Calculated properties

With HSE06, we obtain for pyrochlore V2Lu2O7 (at p = 9 GPa) a mean atomic volume of 10.6 Å³ per atom.
Calculations on Ag4Sc3Y [P4/mmm] with SevenNet-0 (machine-learned potential) (remark: without LO-TO splitting) yield a top zone-centre optical mode of 196 cm^-1.
With PBEsol, we obtain for InZnRu6V4 [I4/mmm] a bulk modulus B0 of 237 GPa.
With PBEsol, we obtain for Sr2NiAuP2 [P-6m2] a crystallographic density Dx of 6.478 g/cc, an average nearest-neighbor distance of 2.617 Å, a cell length a of 4.091 Å, a c-axis lattice parameter of 8.716 Å and a ⟨dNN⟩ (Ni site, 3-fold coordination) of 2.362 Å.